DFT results

Formula	Space group	Theory	ε_2^inter(0.5 eV)	ε_2^inter(0.75 eV)	ε_2^inter(1 eV)	ε_2^inter(1.25 eV)	ε_2^inter(1.5 eV)	ε_2^inter(2 eV)
orthorhombic BaRuN3	Cmcm, orthorhombic	DFT (r2SCAN)	17	6.0	9.2	20	25	13